| compound | space group | system | method | remark | electron affinity [eV] |
|---|---|---|---|---|---|
| europium aluminum borate | C2, monoclinic | (001) face, O termination above O and Al, from the bulk band edges | HSE06 | - | 6.26 |
| ErSeO3Cl | Pnma, orthorhombic | (101) face, O (out of SeO) termination above Se (out of SeO) and Cl, from the bulk band edges | HSE06 | 4f levels left out | 2.61 |